Computed values

r2SCAN+rVV10 gives C10H8ClNO [P-1, #2] a ΔE_f of -0.13 eV/atom.